Calculated properties

* ScPtSn₂ (P4/mmm): DFT-PBEsol (remark: doubtful) mean magnitude of the group velocity on the Fermi surface 6.078 10⁵ m/s
* NbWMo (P3m1), -2% biaxial strain in the (0001) plane: SCAN mean magnitude of the group velocity on the Fermi surface 7.766 10⁵ m/s, strain energy 12.00 meV atom⁻¹, average in-plane stress (tensile positive) -5.988 GPa
* PbTiCSn (Pmm2), at 2 GPa: DFT-PBEsol (remark: doubtful) mean magnitude of the group velocity on the Fermi surface 4.040 10⁵ m/s
* fluorite-type TiH₂, -2.25% biaxial strain in the (110) plane: DFT (r2SCAN) (remark: doubtful) mean magnitude of the group velocity on the Fermi surface 2.232 10⁵ m/s
* TiSi (P6₃/mmc): DFT-PBEsol mean magnitude of the group velocity on the Fermi surface 3.014 10⁵ m/s, VRH shear modulus G 37.99 GPa, E_VRH 102.6 GPa, structural energy difference relative to the Pnma form 439.7 meV atom⁻¹, Hill-averaged Poisson ratio 0.351 [observed: TiSi (Pnma): Young's modulus = 214.84 GPa]
* MgAgAs-type ErNiSb: DFT (r2SCAN) mean magnitude of the group velocity on the Fermi surface 1.177 10⁵ m/s, highest spin magnetic moment among all atomic sites 2.884 μ_B
* Cu, +1% biaxial strain in the (001) plane: DFT-PBEsol mean magnitude of the group velocity on the Fermi surface 10.84 10⁵ m/s, strain energy 0.307 meV atom⁻¹
* ZrN (P6₃/mmc), +2.25% shear strain between [11-20] and [0001]: DFT-PBE (remark: doubtful) mean magnitude of the group velocity on the Fermi surface 4.640 10⁵ m/s
* rock-salt HfN (Fm3̄m): DFT-PBE (remark: doubtful) mean magnitude of the group velocity on the Fermi surface 10.99 10⁵ m/s
* Si (P6₃/mmc): PBE+SOC (remark: doubtful) mean magnitude of the group velocity on the Fermi surface 14.13 10⁵ m/s
* BaAu₂ (P6/mmm): SCAN mean magnitude of the group velocity on the Fermi surface 7.590 10⁵ m/s
* Cd₃Tl (R3̄m): DFT (LDA) (remark: doubtful) mean magnitude of the group velocity on the Fermi surface 10.09 10⁵ m/s
* GeVCSn (R3m): rev-vdW-DF2 mean magnitude of the group velocity on the Fermi surface 5.042 10⁵ m/s
* NbN (P63/mmc), on the lattice of ZrN: DFT (LDA) (remark: doubtful) mean magnitude of the group velocity on the Fermi surface 4.572 10⁵ m/s
* HfMoP₂ (Imm2), -2.4% uniaxial strain along [001]: DFT-PBEsol mean magnitude of the group velocity on the Fermi surface 3.118 10⁵ m/s, strain energy 5.521 meV atom⁻¹, uniaxial normal stress (compression negative) -4.810 GPa
* BaSi (Cmcm): DFT-PBEsol (remark: doubtful) mean magnitude of the group velocity on the Fermi surface 2.715 10⁵ m/s
* TaTiN₂ (P4/mmm): DFT-PBE mean magnitude of the group velocity on the Fermi surface 8.615 10⁵ m/s
* cubic ReO₃: BLYP+U mean magnitude of the group velocity on the Fermi surface 7.966 10⁵ m/s
* simple cubic As: WC (remark: doubtful) mean magnitude of the group velocity on the Fermi surface 16.64 10⁵ m/s
* VMn (Pm-3m): DFT (LDA) mean magnitude of the group velocity on the Fermi surface 5.340 10⁵ m/s, VRH shear modulus G 130.5 GPa, E_VRH 339.3 GPa, elastic stiffness constant C11 564.2 GPa, elastic stiffness constant C12 142.1 GPa, elastic stiffness constant C44 93.63 GPa
* AgAl₃ (P4/mmm): DFT-PBE (remark: doubtful) mean magnitude of the group velocity on the Fermi surface 9.149 10⁵ m/s
* MnFeTe₂ (P3̄m1): DFT (r2SCAN) mean magnitude of the group velocity on the Fermi surface 4.094 10⁵ m/s, highest spin magnetic moment among all atomic sites 3.994 μ_B
* HfZrN₂ (P6̄m2), -3% biaxial strain in the (0001) plane: DFT-PBEsol (remark: doubtful) mean magnitude of the group velocity on the Fermi surface 5.046 10⁵ m/s
* AuGaSeTe (P4/mmm): optB86b-vdW mean magnitude of the group velocity on the Fermi surface 7.077 10⁵ m/s
* α′-Ag₃In (Pm3̄m): rSCAN mean magnitude of the group velocity on the Fermi surface 12.88 10⁵ m/s
* MgGePBi (R3m), -1.6% uniaxial strain along [1-100]: DFT-PBE mean magnitude of the group velocity on the Fermi surface 7.706 10⁵ m/s, strain energy 1.977 meV atom⁻¹
* L12 Ni₃Ge: SCAN mean magnitude of the group velocity on the Fermi surface 1.686 10⁵ m/s
* MnCoPdNi (Pmmm), -1% biaxial strain in the (001) plane: DFT (LDA) (remark: doubtful) mean magnitude of the group velocity on the Fermi surface 2.194 10⁵ m/s
* Co₂FeIn (Fm3̄m), on the lattice of Co2FeAl: DFT-PBE mean magnitude of the group velocity on the Fermi surface 5.998 10⁵ m/s, highest spin magnetic moment among all atomic sites 2.725 μ_B
* L10 NiCu (P4/mmm): RPBE mean magnitude of the group velocity on the Fermi surface 2.711 10⁵ m/s
* HfWSbP (Imm2), -1.2% biaxial strain in the (001) plane: DFT-PBE (remark: doubtful) mean magnitude of the group velocity on the Fermi surface 4.501 10⁵ m/s
* fcc Sn: PBEsol+SOC (remark: doubtful) mean magnitude of the group velocity on the Fermi surface 14.59 10⁵ m/s